Q: What does r2SCAN+rVV10 give for the reaction AsH3(g) + Cl* → AsH2* + HCl(g) (exchange with a surface group; the molecule's H atom bonds to the surface group's Cl atom, and the rest of the molecule stays on the surface) at a surface Ga atom on otherwise clean GaAs(111)A-2×2 (a neighbouring As bears H, 1.66 nm² cell)?
A: The zero-point energy correction to the activation energy from the adsorbed state is -0.10 eV, the zero-point correction to E_TS, with the separated reactants as the zero of energy is -0.05 eV, the zero-point correction to E_ads before reaction is 0.05 eV and the ΔE_ZPE of the overall reaction, from separated reactants to separated products is -0.03 eV.

Task: estimate the r2SCAN+rVV10 result for the etch step (*O)2SiF2 + Cl2(g) → (*O)SiClF2 + *OCl (Cl2 breaking the Si-O back bond) on amorphous SiO2 with 4.1 F per nm² (at a site where one Si atom starts bonded to F at 1.56, F at 1.58, O at 1.60, O at 1.61 Å, 1.45 nm² cell) (remark: one patch of a glass that a learned potential made; one site of one small amorphous model; the surface is metastable, as it has a lower form).
Answer: zero-point correction to the activation barrier from the adsorbed state -0.03 eV, ZPE(TS) − ZPE(separated reactants) -0.01 eV, ΔZPE of adsorption before reaction 0.02 eV and zero-point vibrational energy correction to the reaction energy, separated reactants to product 0.00 eV

Task: estimate the r2SCAN+rVV10 result for the reaction N-H* + Cu(dmap)2 → N-Cu(dmap)* + Hdmap (first ligand exchange; dmap = 1-dimethylamino-2-propoxo) on β-phase Si3N4(0001) with surface group densities of 6.0 nm⁻² (NH2) and 6.0 nm⁻² (NH) (cell cross-section 1.50 nm² parallel to the surface).
Answer: zero-point energy correction to the activation energy from the adsorbed state -0.12 eV, zero-point correction to E_TS, with the separated reactants as the zero of energy -0.11 eV, zero-point correction to E_ads before reaction 0.01 eV and ΔE_ZPE of the overall reaction, from separated reactants to separated products 0.02 eV

Q: What does r2SCAN+rVV10 give for the etch step (*NH)(*O)Si(OH)2 + H2O(g) → (*NH)Si(OH)3 + *OH (H2O breaking the Si-O back bond, with a neighbouring group of the surface as the proton's relay; once the site has reacted with 1 H2O) on amorphous Si2N2O with NH2, OH and NH surface densities of 1.7, 3.4 and 3.4 nm⁻², respectively (scission of the 1.66 Å bond at the Si with starting bonds Si-O 1.62, 1.63, 1.66 Å and Si-N 1.71 Å, in-plane cell area 1.18 nm²) (remark: one patch of a glass that a learned potential made; one site of one small amorphous model; the surface is metastable, as it has a lower form)?
A: The ZPE correction to the activation energy from the adsorbed state is -0.04 eV, the ZPE correction to E_TS (referenced to the separated reactants) is 0.05 eV and the ΔZPE for reactant adsorption is 0.09 eV.

Q: What does r2SCAN+rVV10 give for the reaction N2H4(g) + H* → N2H3* + H2(g) (exchange with a surface group; the molecule's H atom bonds to the surface group's H atom, and the rest of the molecule stays on the surface) at a surface Al atom on (11-20) surface of AlN, otherwise clean (calculated in a cell of 1.07 square nanometers)?
A: The zero-point energy correction to the activation barrier from the adsorbed state is -0.08 eV, the ΔZPE‡ relative to the separated reactants is -0.04 eV, the zero-point correction to the adsorption energy of the unreacted molecule is 0.04 eV and the zero-point contribution to the reaction energy, with reactants and products each at infinite separation is -0.15 eV.

Q: What does r2SCAN+rVV10 give for the etch step (*Ge)2(*GeH)Ge(OH) + HF(g) + H2O(g) → (*Ge)2GeF(OH) + *GeH2 + H2O(g) (HF breaking the Ge-Ge dimer bond, with H2O as the proton's relay) on OH/H-terminated Ge(100)-(2×1) (one of each per dimer, all OH on one side of the row) (Ge with initial-state bonds to O at 1.80 Å and to Ge at 2.44, 2.45 and 2.51 Å, 2.51 Å bond cleaving, in a 1.28 nm² cell)?
A: The ZPE correction to the activation energy from the adsorbed state is -0.08 eV, the ZPE correction to E_TS (referenced to the separated reactants) is 0.11 eV, the zero-point correction ΔE_ZPE to the adsorption energy of the co-adsorbed reactant pair is 0.19 eV and the ZPE contribution to the overall reaction energy (reactants and products both separated) is 0.01 eV.

Q: What does r2SCAN+rVV10 give for the etch step *TiF + HCl(g) → *TiF-Cl + H (on 1 O), where Cl is shared with Ti (HCl splitting its H-Cl bond) on fluorinated anatase TiO2(101), with 5.2 terminal F and 5.2 bridging F per nm² (at a site with one Ti that starts bonded to O at 1.86, O at 1.93, O at 1.93, O at 1.96, O at 2.00 and F at 1.98 Å, 1.16 nm² cell)?
A: The ZPE correction to the activation energy from the adsorbed state is -0.02 eV, the ZPE correction to E_TS (referenced to the separated reactants) is 0.02 eV, the ΔZPE for reactant adsorption is 0.03 eV and the change in zero-point energy from the separated reactants to the product is 0.18 eV.

Task: estimate the r2SCAN+rVV10 result for the reaction H2(g) → H* + H* (dissociative adsorption) at the two atoms of one dimer (bare As and bare As) on clean AlAs(001) with the c(4×4)β reconstruction (site: central dimer of a block, cell area: 1.28 nm²).
Answer: zero-point energy correction to the activation energy from the adsorbed state -0.02 eV, zero-point correction to E_TS, with the separated reactants as the zero of energy 0.02 eV and zero-point correction to E_ads before reaction 0.04 eV

Q: What does r2SCAN+rVV10 give for the etch step (*Ge)(*GeH)(*Si)Si(OH) + HF(g) + HF(g) → (*Ge)(*GeH)SiF(OH) + *SiH + HF(g) (HF breaking the Si-Si back bond, with a second HF as the proton's relay) on Si0.5Ge0.5(100) with Si–OH and Ge–H on every dimer, alternating between the two sides of the row (Si site, nearest neighbors before the step: O 1.66 Å, Si 2.36 Å, Ge 2.40 Å, Ge 2.47 Å, bond broken: 2.36 Å, cell area: 1.22 nm²) (remark: one random arrangement of the alloy; the relay never takes the proton)?
A: The ZPE correction to the activation energy from the adsorbed state is -0.17 eV and the ZPE correction to E_TS (referenced to the separated reactants) is 0.00 eV.

Task: estimate the r2SCAN+rVV10 result for the reaction O-H* + ZnEt2 → O-ZnEt* + C2H6 (first ligand exchange) on chlorine-treated α-Al2O3(0001) carrying 5.1 terminal Cl/nm² and 5.1 bridging OH/nm² (cell cross-section 1.37 nm² parallel to the surface).
Answer: zero-point energy correction to the activation energy from the adsorbed state -0.14 eV, zero-point correction to E_TS, with the separated reactants as the zero of energy -0.13 eV, zero-point correction to E_ads before reaction 0.01 eV and ΔE_ZPE of the overall reaction, from separated reactants to separated products -0.03 eV

Task: estimate the r2SCAN+rVV10 result for the reaction NMe2* → NMe* + CH3* (ligand's decomposition on a metal; following HNMe2 → NMe2* + H) on bare Pt(111) surface (cell cross-section 1.07 nm² parallel to the surface) (remark: its electronic state is in doubt).
Answer: ZPE correction to the activation barrier, measured from the start of the path -0.11 eV

Task: estimate the r2SCAN+rVV10 result for the ligand transfer F* + AlCl(CH3)2 → Cl* + AlF(CH3)2, which hands Cl to a top Sc atom (originally bonded to 6 F) on ScF3(100) surface at a six-coordinate site (simulation cell with a 1.62 nm² cross-section parallel to the surface).
Answer: zero-point correction to the activation barrier from the adsorbed state -0.02 eV, ZPE(TS) − ZPE(separated reactants) 0.07 eV, ΔZPE of adsorption before reaction 0.09 eV and zero-point contribution to the reaction energy with reactants and products both at infinite separation 0.01 eV

Task: estimate the r2SCAN+rVV10 result for the etch step (*P)2(*PH)GaCl → the surface without it + GaCl(g) (GaCl leaving; once the site has reacted with 1 HCl) on clean GaP(110) slab (simulation cell with a 1.25 nm² cross-section parallel to the surface) (remark: a structure isn't fully relaxed; it's only for a move to another site; its electronic state is in doubt; the saddle may be that of another motion).
Answer: ZPE correction to the activation energy -0.07 eV

Q: What does r2SCAN+rVV10 give for the reaction NH3(g) + CH3* → NH2* + CH4(g) (exchange with a surface group; the molecule's H atom bonds to the surface group's C atom, and the rest of the molecule stays on the surface) at a surface Ga atom on +3.0% in-plane-strained GaN(0001) surface covered with H apart from the reacting site (θ_H = 0.75 ML, neighbouring Ga site occupied by H, cell area 1.11 nm²)?
A: The zero-point energy correction to the activation energy from the adsorbed state is -0.17 eV, the zero-point correction to E_TS, with the separated reactants as the zero of energy is -0.03 eV, the zero-point correction to E_ads before reaction is 0.14 eV and the ΔE_ZPE of the overall reaction, from separated reactants to separated products is 0.04 eV.

Q: What does r2SCAN+rVV10 give for the etch step *InBr + Br2(g) → *InBr-Br + Br (on 1 P), where Br is shared with In (Br2 splitting its Br-Br bond; once the site has reacted with 1 Br2) on clean InP(110) slab (simulation cell with a 1.47 nm² cross-section parallel to the surface) (remark: the saddle covers only a later part of the step)?
A: The ZPE correction to the activation energy (from the start of the reaction path) is -0.01 eV and the ZPE(TS) − ZPE(separated reactants) is 0.01 eV.

Q: What does r2SCAN+rVV10 give for the reaction O-ZnEt* + H2O → O-Zn(OH)* + C2H6 (co-reactant's ligand exchange; following O-H* + ZnEt2 → O-ZnEt* + C2H6; the grafted Zn is bonded to one O and one OH of the surface) on hydroxylated monoclinic HfO2(-111) surface with terminal and bridging OH densities of 2.3 and 2.3 nm⁻², respectively (cell cross-section 1.31 nm² parallel to the surface)?
A: The zero-point energy correction to the activation energy from the adsorbed state is -0.12 eV, the zero-point correction to E_TS, with the separated reactants as the zero of energy is -0.01 eV, the zero-point correction to E_ads before reaction is 0.12 eV and the ΔE_ZPE of the overall reaction, from separated reactants to separated products is 0.10 eV.

Q: What does r2SCAN+rVV10 give for the ligand transfer F* + SiCl2(CH3)2 → Cl* + SiFCl(CH3)2, which hands Cl to a top Ga atom (originally bonded to 5 F) on glassy GaF3 (simulation cell with a 1.39 nm² cross-section parallel to the surface) (remark: one site of one small amorphous model)?
A: The zero-point correction to the activation barrier from the adsorbed state is 0.00 eV, the ZPE(TS) − ZPE(separated reactants) is 0.02 eV, the ΔZPE of adsorption before reaction is 0.02 eV and the zero-point contribution to the reaction energy with reactants and products both at infinite separation is 0.00 eV.

Task: estimate the r2SCAN+rVV10 result for the reaction ZnEt2 → ZnEt* + Et* (dissociative adsorption) on bare wurtzite ZnO(10-10) (1.34 nm² cell).
Answer: zero-point energy correction to the activation energy from the adsorbed state 0.00 eV, zero-point correction to E_TS, with the separated reactants as the zero of energy -0.01 eV, zero-point correction to E_ads before reaction -0.01 eV and zero-point vibrational energy (ZPVE) correction to the reaction energy of the product relative to the separated reactants -0.02 eV

Q: What does r2SCAN+rVV10 give for the reaction O-H* + O-Hf(C5H5)(NMe2)2* → (O)2Hf(C5H5)(NMe2)* + HNMe2 (later ligand exchange; following O-H* + HfCp(NMe2)3 → O-Hf(C5H5)(NMe2)2* + HNMe2; the grafted Hf is bonded to one O of the surface) on Ta2O5 (amorphous, OH coverage 4.7 nm⁻²) (calculated in a cell of 1.27 square nanometers) (remark: one patch of a glass that a learned potential made; the starting surface has a lower form)?
A: The ZPE correction to the activation barrier is -0.07 eV and the ZPE correction to the reaction energy, to the separated products is 0.01 eV.

Task: estimate the r2SCAN+rVV10 result for the ligand transfer F* + Al(CH3)3 → CH3* + AlF(CH3)2, which hands CH3 to a top Zr atom (originally bonded to 6 F; already with 1 CH3 in place of as many F) on (100) surface of β-ZrF4 (simulation cell with a 1.54 nm² cross-section parallel to the surface).
Answer: zero-point correction to the activation barrier from the adsorbed state -0.02 eV, ZPE(TS) − ZPE(separated reactants) 0.03 eV and ΔZPE of adsorption before reaction 0.05 eV

Q: What does r2SCAN+rVV10 give for the ligand transfer F* + HCl → Cl* + HF, which hands Cl to a top Ca atom (originally bonded to 7 F) on CaF2(111) surface (simulation cell with a 1.52 nm² cross-section parallel to the surface)?
A: The zero-point correction to the activation barrier from the adsorbed state is 0.03 eV, the ZPE(TS) − ZPE(separated reactants) is 0.08 eV, the ΔZPE of adsorption before reaction is 0.04 eV and the zero-point contribution to the reaction energy with reactants and products both at infinite separation is 0.06 eV.

Q: What does r2SCAN+rVV10 give for the reaction F* + H* → HF(g) (recombinative desorption) at facing atoms of two dimer rows (Si-F and Si-H) on otherwise passivated Si(001)-(2×1):H surface (calculated in a cell of 2.36 square nanometers)?
A: The ZPE correction to the activation barrier is -0.06 eV and the ZPE correction to the reaction energy, to the separated products is -0.03 eV.

Task: estimate the r2SCAN+rVV10 result for the ligand transfer F* + Al(CH3)2(OCH3) → OCH3* + AlF(CH3)2, which hands OCH3 to a top Li atom (originally bonded to 5 F) on LiF(100) surface (simulation cell with a 1.18 nm² cross-section parallel to the surface).
Answer: zero-point correction to the activation barrier from the adsorbed state -0.02 eV, ZPE(TS) − ZPE(separated reactants) -0.01 eV, ΔZPE of adsorption before reaction 0.01 eV and zero-point contribution to the reaction energy with reactants and products both at infinite separation 0.00 eV

Q: What does r2SCAN+rVV10 give for the ligand transfer F* + AlCl3 → Cl* + AlFCl2, which hands Cl to a top In atom (originally bonded to 6 F) on InF3(01-12) (1.17 nm² cell)?
A: The zero-point correction to the activation barrier from the adsorbed state is -0.01 eV, the ZPE(TS) − ZPE(separated reactants) is 0.01 eV, the ΔZPE of adsorption before reaction is 0.01 eV and the zero-point contribution to the reaction energy with reactants and products both at infinite separation is 0.01 eV.

Task: estimate the r2SCAN+rVV10 result for the reaction I* + H* → HI(g) (recombinative desorption) at the two atoms of one dimer (Ge-I and Sn-H) on otherwise H-covered Ge(001)-2×1 (2.56 nm² cell).
Answer: zero-point energy correction to the activation energy -0.03 eV and ZPE correction to the reaction energy, with separated products as the final state -0.05 eV

Q: What does r2SCAN+rVV10 give for the reaction O-H* + SnH4 → O-SnH3* + H2 (first ligand exchange) on hydroxylated rutile SnO2(110), with 4.7 terminal OH and 4.7 bridging OH per nm² (1.29 nm² cell) (remark: sensitive to the slab's thickness)?
A: The zero-point energy correction to the activation energy from the adsorbed state is -0.09 eV, the zero-point correction to E_TS, with the separated reactants as the zero of energy is -0.05 eV, the zero-point correction to E_ads before reaction is 0.04 eV and the ΔE_ZPE of the overall reaction, from separated reactants to separated products is -0.16 eV.

Task: estimate the r2SCAN+rVV10 result for the etch step CH2F2(g) → CH2F (on 1 O) + F (on 2 Ga), with the surface's O-Ga formed (CH2F2 breaking its C-F bond) on bare β-Ga2O3(010) slab (computational cell spanning 1.37 nm² in the surface plane) (remark: the surface is metastable, as it has a lower form).
Answer: ZPE correction to the activation energy from the adsorbed state -0.03 eV, ZPE correction to E_TS (referenced to the separated reactants) 0.02 eV, ΔZPE for reactant adsorption 0.05 eV and change in zero-point energy from the separated reactants to the product 0.05 eV

Task: estimate the r2SCAN+rVV10 result for the ligand transfer F* + NbCl5 → Cl* + NbFCl4, which hands Cl to a top Zr atom (originally bonded to 5 F and 3 O) on fluorinated m-ZrO2(-111), F areal density 18.0 × 10¹⁴ cm⁻² (simulation cell with a 1.33 nm² cross-section parallel to the surface) (remark: the starting site has a lower form; the surface is metastable, as it has a lower form).
Answer: zero-point correction to the activation barrier from the adsorbed state 0.00 eV, ZPE(TS) − ZPE(separated reactants) 0.02 eV and ΔZPE of adsorption before reaction 0.02 eV

Task: estimate the r2SCAN+rVV10 result for the reaction CH3* + H* → CH4(g) (recombinative desorption) at two top atoms that face each other across a trough (In-CH3 and N-H) on InN (10-10) surface, otherwise clean (cell cross-section 1.61 nm² parallel to the surface).
Answer: zero-point energy correction to the activation energy -0.14 eV and ZPE correction to the reaction energy, with separated products as the final state -0.05 eV

Task: estimate the r2SCAN+rVV10 result for the etch step (*C)2(*CH)CH + H2O(g) → (*C)2CH(OH) + *CH2 (H2O breaking the C-C dimer bond) on (2×1)-reconstructed diamond(100), dimer atoms each terminated by one H (computational cell spanning 1.01 nm² in the surface plane) (remark: the saddle may be that of another motion).
Answer: ZPE correction to the activation energy from the adsorbed state -0.11 eV and ZPE correction to E_TS (referenced to the separated reactants) -0.09 eV

Task: estimate the r2SCAN+rVV10 result for the ligand transfer Cl* + SiI(CH3)3 → I* + SiCl(CH3)3, which hands I to a top Ni atom (originally bonded to 5 Cl) on NiCl2(10-14) surface (simulation cell with a 1.44 nm² cross-section parallel to the surface).
Answer: zero-point correction to the activation barrier from the adsorbed state -0.01 eV, ZPE(TS) − ZPE(separated reactants) -0.01 eV, ΔZPE of adsorption before reaction 0 eV and zero-point contribution to the reaction energy with reactants and products both at infinite separation 0.00 eV